We ran PBEsol ΔSCF on r²SCAN+rVV10 geometries on a surface Hf atom (bonded to 3 O, 4 F and H; 2.2 Å below the adsorbate-free surface's top heavy atom) beside intact adsorbed trisilylamine on fluorinated (-111) facet of m-HfO2 (θ_F = 18.3 nm⁻²) (θ = 0.76 nm⁻²) (remark: its lab check passed, but had no case like this; the surface is metastable, as it has a lower form; a bond of the surface opens; less sure, as electrons probably drifted into a level that the hole pulls down; less sure for a transition metal in a compound) and found that its Hf 4f7/2 core-level shift with respect to the substrate line is 0.75 eV.

We ran r2SCAN on interstitial iron diffusion in B2 Hf1 (P6/mmm, No. 191) (remark: not checked against measurements; may not be converged with the cell's size; a structure wasn't relaxed in its final electronic state) and found that its highest saddle-point energy along the Fe diffusion path relative to bulk Fe is 9.63 eV.

We ran BEEF-vdW on rev-vdW-DF2 geometries on an ordered monolayer of the carboxylic acid C5H10O2 (R-COOH → RCOO* + ½ H2, R = butyl) on bare RuAl(110) (remark: not checked against measurements; r2SCAN+rVV10's magnetism here may be an artefact; a small difference, which magnifies errors) and found that its differential reaction energy per molecule from 3.19 to 3.99 molecules/nm² (negative = favorable) is -1.1 eV and its differential reaction energy per molecule from 3.99 to 5.32 molecules/nm² (negative = favorable) is -0.8 eV.

When interstitial boron diffusion in N1 Ta1 (P-62m, No. 189) (stable configuration: substitutional B on the N sublattice plus the ejected N atom) is calculated with r2SCAN (remark: not checked against measurements), the diffusion barrier along [001] without ZPE correction is 3.22 eV and the energy barrier to diffusion along [001] with zero-point correction is 3.19 eV.

We ran HSE06 ΔSCF on r²SCAN+rVV10 geometries on an F atom (bonded to C; F-C 1.32 Å; one of 3 alike) of intact adsorbed hexafluoroacetylacetone (enol) on pristine β-Ga2O3(010) (θ = 0.73 nm⁻²) (remark: not checked against measurements; the surface is metastable, as it has a lower form; at best metastable, as a reacted form is lower; a bond of the surface opens) and found that its core-level F 1s binding-energy shift relative to F bonded to C in gaseous Hhfac, a mean over 3 such atoms is -0.05 eV.

We ran PW6B95-D3(BJ)//ωB97X-D3(BJ) on the gas-phase ligand exchange NbCp(CO)4 + AlH3 → NbH(CO)4 + AlH2Cp (remark: not checked against measurements) and found that its relative enthalpy ΔH of the singlet TS in step 1 of 2 at 298 K (separated reactants as zero) is 47.8 kJ mol⁻¹.

We ran PBEsol on HSE06 geometries on Na_{C} in diamond (C) (charge -1, spin 1, about C2v symmetry, nucleus: C with 4 C at 1.52 to 1.55 Å, 2.25 Å from the atom with the most spin, mean of 4 alike) (remark: not a gapped ground state in this method) and found that its A_iso(¹³C) is 16.0 MHz, its b(¹³C) (where A∥ = a + 2b) is 1.82 MHz and its local spin population from Voronoi analysis is 0.031 electrons.

When C on Si's site next to a vacancy of O in alpha-quartz SiO2 (P3221) (net spin 1 μB at charge -1 and 0 μB at charge -2) is calculated with HISS (remark: it has rearranged away from the named sites; this method missed its lab check), the ε(-1/-2) − Ev is 8.38 eV and the Ec − ε(-1/-2) is 0.59 eV.

When dissociation of adsorbed CHCHCHCHC into adsorbed CHCHCHC and CH on Al/Cu-terminated η2-CuAl(001) (axis setting b < c < a) is calculated with RPBE//rev-vdW-DF2, the activation barrier relative to the adsorbed reactant is 1.66 eV.

When one Pd atom adsorbed on the (0001) face of Ru whose fcc hollows are saturated with H is calculated with rev-vdW-DF2 (remark: the same calculation in r2SCAN+rVV10 missed its lab check on barriers), the hopping diffusion barrier E_hop along the lowest-barrier direction is 0.319 eV.

We ran r²SCAN+rVV10 on the reaction Ti-O + NH3 → Ti-NH2 + H-O of one molecule with one Ti-O bond in vitreous TiSi2O6 (at the saddle point for breaking one 1.82 Å bond between the attacked Ti (bonded to 4 O) and the leaving O (bonded to 2 Ti, bond angle 131°), selected for its low transition state) (remark: a learned potential made the glass; other bonds change too; a higher saddle may lie on the way) and found that its net Bader charge of the titanium atom under attack is 2.26 e, its AIM charge on the departing oxygen atom is -1.08 e, its QTAIM charge of the molecule's N atom is -1.33 e and its QTAIM charge of the transferred H atom is 0.59 e.

We ran LAK on r²SCAN geometries on an In atom (neighbours O at 2.07, 2.12, 2.13, 2.16 and 2.18 Å; nearest metal Zn at 3.19 Å; 4.91 Å from the defect) at an O vacancy holding one H (charge 0; as H on metal; the missing O was bonded to 2 In and 1 Zn; nearest metals In at 2.0 Å, In at 2.0 Å, Zn at 2.2 Å, Ga at 2.9 Å and Ga at 3.0 Å) in amorphous InGaZnO4 (remark: a learned potential made the glass; it may ionize in a larger cell; this form is never the stable one in HSE06) and found that its s-orbital spin population in the atom's PAW sphere is 0.002 electrons, its l = 1 projected spin population in the atom's PAW augmentation sphere is 0.001 electrons and its d-projected spin population within the atomic PAW sphere is 0.000 electrons.

We ran transition-state theory on RPBE on a single Ru adatom on C-covered Ir(111) (θ_C = 0.25 ML) (remark: not checked against measurements; the added element's arrangement is assumed; the prefactor is assumed, and may be tenfold off) and found that its Γ_hop per path in the easiest direction at 25 °C is 4.9e-12 s⁻¹, its Γ_hop per path in the easiest direction at 100 °C is 4.3e-07 s⁻¹, its Γ_hop per path in the easiest direction at 250 °C is 0.20 s⁻¹ and its Γ_hop per path in the easiest direction at 400 °C is 300 s⁻¹.

When the Mn_{Ga}–Mg_{Ga} complex in hexagonal GaN (charge +1, spin 1, about Cs symmetry, nucleus: Ga with 4 N at 1.92 to 2.04 Å, 3.2 Å from the atom with the most spin, mean of 2 alike) is calculated with DD-PBE0 on HSE06 geometries (remark: the isotropic part lacks core polarization), the isotropic hyperfine parameter a(⁶⁹Ga) is 24.9 MHz and the axial hyperfine coupling constant b of ⁶⁹Ga (with A∥ = a + 2b) is 2.00 MHz.

We ran HSE06 on interstitial K in MgZn3Se4 (P-43m) (an ordered alloy, with the pure elements as reservoirs) (remark: a lower state may be missing; not checked against measurements) and found that its formation energy for EF in the middle of the band gap is 1.19 eV, its q minimizing the formation energy E_f(q) at EF = Eg/2 above the VBM is 1 e and its defect formation energy at the valence band maximum (q = +1) is -0.13 eV.

When an O atom (bonded to 1 In, 1 Ga and 1 Zn at 1.80 to 2.09 Å) in a-InGaZnO (In:Ga:Zn = 2:1:3) (quenched structure 5, no defects) is calculated with LAK on r²SCAN geometries (remark: such values missed their lab check; a learned potential made the glass), the ¹⁷O quadrupolar coupling constant C_Q is 4.58 MHz.

When cleavage through a sheet of Ag on Cu sites in the (111) plane of Cu (Fm-3m) (2.01 Ag per nm² or 1 per 9 primitive cells of the plane, neutral cell, cut between atomic planes 2.06 Å apart) is calculated with r²SCAN+rVV10 on r²SCAN geometries (remark: not checked against measurements), the ideal work of separation to form two relaxed surfaces is 3.54 J m-2.

When Ni substituting for Zr at the cation-centred (111) coherent twin boundary in N1 Zr1 (Fm-3m, No. 225) is calculated with RPBE on r²SCAN geometries (remark: not checked against measurements; the reference site may not be converged; a lower structure may be missing), the segregation energy at the site closest to the fault plane (negative = bound) is 0.361 eV and the segregation energy at the lowest-energy site near the fault (negative = bound) is 0.134 eV.

When the reaction O-Ti(OiPr)3* + O → O-Ti(OiPr)2(OCMe2)* + OH (hydrogen abstraction by a radical; following O-H* + Ti(OiPr)4 → O-Ti(OiPr)3* + iPrOH; the grafted Ti is bonded to one O and one OH of the surface) on hydroxylated anatase TiO2(001) with 4.7 terminal OH/nm² (A = 1.28 nm² per surface cell) is calculated with RPBE//r²SCAN+rVV10 (remark: not checked against measurements; its electronic state is in doubt), the reaction energy from separated reactants to separated products is -1.51 eV.

We ran rev-vdW-DF2 on a 6-layer stack of MoS2 in AbA CaC BcB CaC AbA BcB stacking (sites lettered from the bottom, anions in capitals) (remark: not checked against measurements) and found that its vdW gap d_vdW between layers 1 and 2 from the bottom (atomic plane to atomic plane) is 3.016 Å, its vdW gap d_vdW between layers 2 and 3 from the bottom (atomic plane to atomic plane) is 3.015 Å, its vdW gap d_vdW between layers 3 and 4 from the bottom (atomic plane to atomic plane) is 3.015 Å, its vdW gap d_vdW between layers 4 and 5 from the bottom (atomic plane to atomic plane) is 3.015 Å and its vdW gap d_vdW between layers 5 and 6 from the bottom (atomic plane to atomic plane) is 3.016 Å.

When a single Al adatom on Au(111) under 1.5% of biaxial compression is calculated with transition-state theory on PBEsol with r²SCAN+rVV10's prefactor (remark: not checked against measurements; only a scale, as the barrier is under 3 kT), the Γ_hop per path in the easiest direction at 250 °C is 2.9e+11 s⁻¹ and the Γ_hop per path in the easiest direction at 400 °C is 5.1e+11 s⁻¹.

We ran r²SCAN with semicore states on a Zn atom (bonded to 4 O at 1.88 to 2.04 Å) in a-Ga-Zn-O (cation ratio Ga:Zn = 1:2) (quenched structure 5, no defects) (remark: such values missed their lab check; a learned potential made the glass) and found that its ⁶⁷Zn quadrupole coupling C_Q (eQV_zz/h) is -21.9 MHz.

When a gain peak (mostly the O-H stretch of OH bonded to three Rh) in the infrared difference spectrum (after less before, reacting groups only, field normal to the surface, 20 cm-1 line width) of the step H2O → OH* + H* (H2O dissociates at a bond to H) on clean Rh(111) surface (in-plane cell area of 1.0 nm²) is calculated with r²SCAN+rVV10 (remark: such values missed their lab check in r2SCAN+rVV10; the product may have lower forms), the harmonic vibrational frequency is 3749 cm⁻¹.

When the reaction Te (adatom) + Si (top layer) → Te (top layer) + Si (adatom) (an adatom's exchange into the top layer) on 2×1-reconstructed clean Si(001) surface at +3.0% biaxial in-plane strain (A = 2.51 nm² per surface cell) is calculated with RPBE//r²SCAN+rVV10 (remark: not checked against measurements; a bare dimer is flat rather than buckled in some state; its electronic state is in doubt; on this stretched face a flat dimer may be lower), the E_act, greatest rise from an energy minimum to a first-order saddle point is 2.08 eV.